Computed values

According to r2SCAN+rVV10, K3Os(SO2)(CN)4·H2O (P-1) has an average net Bader charge per K atom of 0.88 e, an average net Bader charge per Os atom of 1.04 e, an average net Bader charge per C atom of 0.79 e, an average net Bader charge per O atom of -1.33 e, an average net Bader charge per N atom of -1.49 e and an average net Bader charge per H atom of 0.61 e.
At the DFT (r2SCAN) level, LiBO2 (lithium metaborate) (I-42d, no. 122) shows an effective mass of electrons of 0.54 m0.
At the DFT (r2SCAN) level, Ni3S (C2) shows a mean Ni Bader volume of 10.9 Å³ and a mean S Bader volume of 14.1 Å³.
According to r2SCAN+rVV10 shifted to the HSE06 gap, AlPS4 (aluminum thiophosphate) (P-42c, no. 112) has a refractive index at 589 nm (E ⊥ c) of 2.20 and an index of refraction for c-polarized light (589 nm) of 2.15.
According to DFT (r2SCAN), Zr3SnO8 (I-42m, no. 121) has an average net Bader charge per Zr atom of 2.71 e, an average net Bader charge per Sn atom of 2.55 e and an average net Bader charge per O atom of -1.33 e.
According to DFT (r2SCAN), V2In (I4/mmm, no. 139) has an enthalpy of formation of -0.03 eV/atom.
According to r2SCAN+rVV10, BaAu2Bi2 (I4/mmm, no. 139) has a real dielectric function ε_1(633 nm) of -0.04 and an optical dielectric constant (imaginary part, 633 nm) of 14.
At the DFT (r2SCAN) level, Sr2LuSbO6 (C2/m, no. 12) shows a conduction-band effective mass along b of 0.39 m0 and an effective electron mass m*_e (⊥ to that direction) of 0.42 m0.